DFT results

compound	space group	method	result
orthorhombic Gd₃Si₂O₈Br	No. 46	r2SCAN meta-GGA	electron effective mass along b 28 m0
orthorhombic Nb₃PtN	No. 63	r2SCAN meta-GGA	ρλ figure of merit along the worst transport axis 20.2 ×10⁻¹⁶ Ω m²
Sr2Pt4Al3Sn	P-4m2	r2SCAN meta-GGA	total DOS at the Fermi energy calculated with SOC 0.47 per eV per atom
CsLiCeCl5	C2/c	r²SCAN+U	main component Vzz of the EFG tensor at Cs 7.91 ×10²¹ V/m²; cesium electric field gradient (EFG) asymmetry parameter 0.07; absolute value of the nuclear quadrupole coupling constant of cesium 0.656 MHz; highest ν_NQR(Cs) 0.141 MHz; main component Vzz of the EFG tensor at Li -0.022 ×10²¹ V/m²; lithium electric field gradient (EFG) asymmetry parameter 0.91
orthorhombic Cs₂GeP₂	No. 72	r²SCAN+rVV10	energy offset between the first and second valence bands 0.43 eV
tetragonal YMg₈Ag₄	No. 139	r2SCAN meta-GGA	unscreened free-carrier plasma energy ħω_p 4.58 eV; lowest unscreened intraband plasma energy over electric-field directions 4.47 eV; lowest-energy plasmon 9.35 eV; LSPR quality factor −ε′/ε″ (λ = 633 nm) 0.88; solar-weighted absorptance of an optically thick sample 25 %; daylight transmission at 10 nm thickness 33 %
monoclinic Hf₈Co₂Pt	No. 12	r2SCAN meta-GGA	Hf 5d electron count per atom (filled states) 3.1; occupied Hf 5d band center relative to the Fermi level -2.18 eV; Co 3d electron count per atom (filled states) 7.8; occupied Co 3d band center relative to the Fermi level -2.24 eV; Pt 5d electron count per atom (filled states) 8.8; occupied Pt 5d band center relative to the Fermi level -4.52 eV
trigonal TlNiInF₆	No. 149	r²SCAN+U	average spin moment ms per Ni site including the moments it induces 2 Bohr magnetons